Computed values

single Cu-for-Si substitution in the terminating Ni/Si plane of NiSi(010), lattice constants ordered b < a < c / rev-vdW-DF2 / z(Cu) − z(top atoms of clean surface) 0.10 Å / off-centre displacement of the copper atom 0.20 Å / distance between Cu and the closest Ni atom 2.44 Å / distance between Cu and the closest Si atom 2.53 Å / Bader net atomic charge Q(Cu) 0.04 e / maximum atomic displacement d$_{max}$ in the host 0.18 Å
Cu in place of one Si atom 5.6 Å below the Si-terminated ZrSi2(021) surface, axes c < a < b / rev-vdW-DF2 (remark: run without spin, though it may be magnetic) / z(Cu) − z(top atoms of clean surface) -5.61 Å / off-centre displacement of the copper atom 0.06 Å / distance between Cu and the closest Si atom 2.33 Å / distance between Cu and the closest Zr atom 2.75 Å / Bader net atomic charge Q(Cu) -0.73 e / maximum atomic displacement d$_{max}$ in the host 0.21 Å
Cu substituting for one Si atom at a depth of 2.5 Å in Si-terminated tetragonal MoSi$_2$(112) / rev-vdW-DF2 / z(Cu) − z(top atoms of clean surface) -2.46 Å / off-centre displacement of the copper atom 0.05 Å / distance between Cu and the closest Si atom 2.32 Å / distance between Cu and the closest Mo atom 2.64 Å / Bader net atomic charge Q(Cu) -0.21 e / maximum atomic displacement d$_{max}$ in the host 0.20 Å